DFT results

We ran HSE06 on Li2LaLuPd2Sn2 (P-4m2) and found that its calculated E_g is 0.06 eV.
When TlFeCl5 (P-1) is calculated with HSE06, the calculated E_g is 2.77 eV.
We ran HSE06 on Ag4Sn2Se5 (R-3m, rhombohedral) and found that its calculated E_g is 0.00 eV.
When Y6CS5 (C2/m, monoclinic) is calculated with HSE06, the calculated E_g is 0.00 eV.
When Ti2Ni3Si4 (Cmce, orthorhombic) is calculated with r2SCAN, the calculated E_g is 0.00 eV.
When C26H24N2NiO2S4 (P-1, triclinic) is calculated with HSE06, the calculated E_g is 3.37 eV.
When La4As2S9 (Pbcn, orthorhombic) is calculated with HSE06, the calculated E_g is 2.88 eV.
When Ag2SnGeSe4 (Pmn21, orthorhombic) is calculated with HSE06, the calculated E_g is 1.52 eV.